* PbSi5C6 (space group P3m1), -3.6% biaxial strain in the (0001) plane: PBE calculated Eg 0.0 eV
* La₃PbN (space group Pm3̄m), at 1 GPa: r2SCAN atomic volume 27 Å³/atom
* HfV₆Al₆ (space group P6/mmm): PBE maximum spin magnetic moment on a single atom 0.000 μB
* K₅CuSb₂ (space group R3̄m), +1.2% biaxial strain in the (0001) plane: PBEsol E(ε) − E(0) 1.378 meV per atom, avg. in-plane stress (+ = tension) 0.513 GPa
* HfSn₂N₄ (space group Pm): PBE (remark: doubtful) direction-averaged hole mass mh (harmonic mean) 1.608 m0
* InAlN₂ (space group P3m1), at 6 GPa: PET-OMat-S (machine-learned potential) atomic volume 13 Å³/atom
* Ga2SeS, sheet: PBE lattice parameter a 3.727 Å, mean NN distance 2.429 Å, z_max − z_min of the atomic positions 4.723 Å
* SnSi2 (space group P3m1): CHGNet 0.3.0 (machine-learned potential) G_VRH 17.39 GPa, VRH-averaged elastic modulus E 47.86 GPa, elastic stiffness constant C11 93.38 GPa, elastic stiffness constant C12 46.65 GPa, elastic stiffness constant C13 48.58 GPa, elastic stiffness constant C33 108.4 GPa
* HfSSe (space group P3m1): PET-OMat-S+D3(BJ) (machine-learned potential) atomic volume 23 Å³/atom
* AgCu₇O₄ (space group P2/m): PBE direction-averaged hole mass mh (harmonic mean) 0.561 m0
* In₂SbAs (space group P4̄m2): PET-MAD-S 1.6 (machine-learned potential) atomic volume 32 Å³/atom
* SnWO₅ (space group I4mm): PBEsol atomic volume 19 Å³/atom
* TiNb2N3 (space group P4/mmm): PET-OMat-S (machine-learned potential) G_VRH 102.1 GPa, VRH-averaged elastic modulus E 272.6 GPa, elastic stiffness constant C11 421.1 GPa, elastic stiffness constant C12 273.1 GPa, elastic stiffness constant C13 140.4 GPa, elastic stiffness constant C33 523.0 GPa
* VN (space group Fm3̄m): PBE formation energy -0.9 eV per atom; vs expt.: formation enthalpy = -217 kJ/mol (298 K)
* β-LuBO₃, +2% biaxial strain in the (0001) plane, other dimensions held: r2SCAN+D3(BJ) direction-averaged hole mass mh (harmonic mean) 1.401 m0
* LaLi₂In (space group Fm3̄m), at 1 GPa: PBEsol frequency of the lowest Γ-point optical mode (negative values denote imaginary frequencies) 98.06 1/cm